First-principles data

Formula	Space group	Case	Functional	Result
K4Ag2SbBi	Amm2, #38	-	PBEsol	mean clamped-ion dielectric constant 8.114; n∞ (orientational average) 2.848
Nb3Rh	Pm-3n	Mg substituting for Nb, 1 in 24	r2SCAN	cell parameter a 5.145 angstrom; mean dopant-site bond length (CN = 14) 2.991 angstrom; relative change in volume per atom -0.203 %